Calculated properties

We ran PBEsol+DMFT on the (100) V₄N₃ surface [I4/mmm] (t_film = 4.0 Å) and found that its largest lasting moment of a d shell in the paramagnet is 0.243 μB, its largest instantaneous moment of a d shell is 1.793 μB and its mass enhancement of the quasiparticles is 1.355.